Computed values

GFN1-xTB (tight binding) gives trigonal Zr4Pt8S12AsSe11 in P3m1, trigonal a DOS within ~0.4 eV of EF of 0.278 states/eV per atom.
mBEEF gives Cd substituting for Cu in BaCuBi in P-6m2 (1 in 8) a DOS within ~0.4 eV of EF of 0.342 states/eV per atom.
hybrid DFT (HSE06) predicts that neutral Cu on the Pd site (Cu_{Pd}) in cubic NbPdCu4 in F-43m, cubic (24-atom cell) has a DOS within ~0.4 eV of EF of 0.403 states/eV per atom.
SCAN+rVV10 predicts that a neutral missing Sc atom (v_{Sc}) (8-fold site) in triclinic Sc3Si5 in P1, triclinic (32-atom cell) has a DOS within ~0.4 eV of EF of 0.336 states/eV per atom.
DFT (PBEsol) predicts that tetragonal Sr2La6Li3Mg in I4mm, tetragonal has a DOS within ~0.4 eV of EF of 1.453 states/eV per atom and an enthalpy of mixing ΔH_mix from the P4/mmm end members SrLa3Mg2 and SrLa3Li2 of 3.736 meV/atom.
TASK predicts that Bi replacing Sn (Bi_{Sn}) (site 2 of 4) in orthorhombic SnGe2 in Pmm2, orthorhombic (1 in 8) has a DOS within ~0.4 eV of EF of 0.162 states/eV per atom.
rVV10 gives trigonal Pt4S4Se3Te in P3m1, trigonal a DOS within ~0.4 eV of EF of 0.259 states/eV per atom.
DFT (LDA) predicts that a neutral Ag vacancy in AgCu2Al4 in R-3m (28-atom cell) has a DOS within ~0.4 eV of EF of 0.290 states/eV per atom.
DFT (PBEsol) predicts that hexagonal LaYPd4Al2 in P-6m2, hexagonal has a DOS within ~0.4 eV of EF of 0.540 states/eV per atom.
DFT (r2SCAN) gives Hf replacing Ti (Hf_{Ti}) in tetragonal Ti4TaN4 in I4/m, tetragonal (1 in 16) a DOS within ~0.4 eV of EF of 0.392 states/eV per atom.
HSE12s gives rhombohedral Mg4Ag2Cu in R-3m, rhombohedral a DOS within ~0.4 eV of EF of 0.295 states/eV per atom.
r2SCAN+D3(BJ) gives Te substituting for Se (site 2 of 2) in Ti3S4Se2 in P3m1 (1 in 8) a DOS within ~0.4 eV of EF of 0.257 states/eV per atom.
hybrid DFT (HSE06) predicts that BaGa4 in I4/mmm (remark: doubtful) has a DOS within ~0.4 eV of EF of 0.212 states/eV per atom.
BEEF-vdW predicts that a neutral missing Co atom (v_{Co}) (14-fold site) in tetragonal Ru2Co2PtAl5 in P4mm, tetragonal (40-atom cell) has a DOS within ~0.4 eV of EF of 0.492 states/eV per atom and a spin polarisation of the electronic states near the Fermi level of 0.62 %.
HSE12 gives monoclinic Y5CS5 in C2/m, monoclinic a DOS within ~0.4 eV of EF of 0.171 states/eV per atom.
MVS predicts that the hexagonal PtAu (10-10) surface in P63/mmc, hexagonal (14.5 Å film) has a DOS within ~0.4 eV of EF of 0.592 states/eV per atom.
hybrid DFT (HSE06) predicts that a neutral missing Al atom (v_{Al}) in cubic CrIrAl2 in Fm-3m, cubic (32-atom cell) has a DOS within ~0.4 eV of EF of 0.162 states/eV per atom, a spin polarisation of the electronic states near the Fermi level of 12.13 %, a net magnetic moment of the simulation cell (spin only) of 25.76 μ_B and a largest local magnetic moment (spin contribution) of 3.431 μ_B.
DFT (PBEsol) predicts that W replacing Hf (W_{Hf}) in rhombohedral Ti3Hf2C2N3 in R-3m, rhombohedral (1 in 8) has a DOS within ~0.4 eV of EF of 0.327 states/eV per atom.
hybrid DFT (HSE06) predicts that Ga substituting for Si (site 2 of 2) in BaSi2 in C2/m (1 in 16) (remark: doubtful: the average over energy may be far from the value at the Fermi level itself, and can even change the other way) has a DOS within ~0.4 eV of EF of 0.285 states/eV per atom.
hybrid DFT (HSE06) predicts that triclinic In12C2PN3 in P1, triclinic has a DOS within ~0.4 eV of EF of 0.203 states/eV per atom.
DFT (r2SCAN) predicts that hexagonal Sc3SnN2 in P63/mmc, hexagonal has a DOS within ~0.4 eV of EF of 0.247 states/eV per atom.
DFT (r2SCAN) predicts that a neutral Ba vacancy in Ba2PdAu3Ga4 in P-4m2 (30-atom cell) has a DOS within ~0.4 eV of EF of 0.485 states/eV per atom.
MS1 gives γ-CuTi-type TiAg a DOS within ~0.4 eV of EF of 0.512 states/eV per atom.
r2SCAN+SOC gives hexagonal ZrRhSn in P-62c, hexagonal a DOS within ~0.4 eV of EF of 0.360 states/eV per atom.